Simulation summary

r²SCAN gives Mn3In2Cl8(100) surface [No. 12] an E_surf of 0.04 J m⁻².